Within DFT (r2SCAN), an O atom (bonded to 3 Ga; to 4 Ga without the defect; 2.35 Å from the defect) at interstitial H (charge -1; as H on metal; nearest metals Ga at 1.5 Å, Ga at 2.2 Å, Ga at 2.7 Å, Ga at 2.8 Å and Ga at 2.9 Å) in Ga<sub>2</sub>O<sub>3</sub> (amorphous) (remark: not checked against measurements; a learned potential made the glass; usually not the lowest form at this charge; without the cell's charged background, about 0.2 eV higher per unit of positive charge; with the core hole its sign may differ) is found to have an initial-state O 1s binding-energy shift (relative to its element's mean in the defect-free film) of 0.45 eV and an initial-state O 1s binding-energy shift (relative to the same atom without the defect) of -0.03 eV.
Within rev-vdW-DF2, chemisorbed atomic Si adlayer on mixed Al/Cu-terminated θ-CuAl<sub>2</sub>(101) (1.41 nm² cell) is found to have a work function (0.7 per nm²) of 4.56 eV, a mean Bader charge per adsorbate (0.7 per nm²) of -1.30 e, a work function (4.3 per nm²) of 4.41 eV and a mean Bader charge per adsorbate (4.3 per nm²) of -1.41 e.
An N atom (bonded to 2 C and Si, and to Al of the surface) of intact adsorbed SiH3(NMe2) on clean AlN(10-10) (coverage 1.08 per nm²) was studied in r²SCAN ΔSCF on r²SCAN+rVV10 geometries (remark: its lab check passed, but had no case like this; at best metastable, as a reacted form is lower), where its core-level N 1s binding energy (from the vacuum level of the adsorbate-free surface, calibrated to one measured line) equals 403.92 eV, its core-level N 1s binding-energy shift (relative to the substrate's own line) equals 2.81 eV, its initial-state part of the N 1s shift (relative to the substrate's own line) equals 2.44 eV and its final-state (screening) part of the N 1s shift (relative to the substrate's own line) equals 0.37 eV.
Within r²SCAN ΔSCF, Y on Ca's site next to a vacancy of F in CaF2 [Fm-3m] (charge 0, atom: Y with 7 F at 2.29 to 2.50 Å, part of the defect) (remark: such values missed their lab check, which had only other elements; less sure, as charge may have moved towards the hole) is found to have a core-level Y 3d binding-energy shift (relative to Y on Ca's site at charge +1) of -2.49 eV and a final-state (screening) part of the Y 3d shift (relative to Y on Ca's site at charge +1) of -1.24 eV.
Within r²SCAN ΔSCF on r²SCAN+rVV10 geometries, a C atom (bonded to O and 2 C, and to 2 Ta of the surface) of intact adsorbed acetylacetone (enol) on bare Ta(110) (coverage 0.81 per nm²) (remark: not checked against measurements) is found to have a core-level C 1s binding-energy shift (relative to C bonded to O and 2 C in gaseous Hacac, 1.25, 1.43 and 1.50 Å from its heavy neighbours, after adding the adsorbate-free surface's work function) of -2.23 eV, an initial-state part of the C 1s shift (relative to C bonded to O and 2 C in gaseous Hacac, 1.25, 1.43 and 1.50 Å from its heavy neighbours, after adding the adsorbate-free surface's work function) of 0.93 eV and a final-state (screening) part of the C 1s shift (relative to C bonded to O and 2 C in gaseous Hacac, 1.25, 1.43 and 1.50 Å from its heavy neighbours, after adding the adsorbate-free surface's work function) of -3.16 eV.
Within rev-vdW-DF2//r²SCAN+rVV10, the reaction N-H* + ZrCp(NMe2)3 → N-Zr(C5H5)(NMe2)2* + HNMe2 (first ligand exchange) on TiN(111) surface with every next-layer N site occupied by NH (0.93 nm² cell) (remark: not checked against measurements; includes a rearrangement after desorption) is found to have a desorption energy of the gaseous product of -0.96 eV.
Within ωB97M-V//ωB97X-D3(BJ), gaseous HOI (name: hypoiodous acid) is found to have a I 5p share of the extra electron's orbital in the relaxed anion of 85 % and a O 2p share of the extra electron's orbital in the relaxed anion of 11 %.
one Si atom on free-standing monolayer h-BN with a single B vacancy (where it lands) was studied in rev-vdW-DF2 on r²SCAN+rVV10 geometries, where its net spin moment equals 1 μB.